hybrid DFT (HSE06) predicts that NbTaSi3C5 in P3m1 has an energy of formation of 0.0 eV per atom.
MACE-MPA-0+D3(BJ) (machine-learned potential) predicts that In2ZnGeO6 in P-3m1 has an energy of formation of -1.4 eV per atom.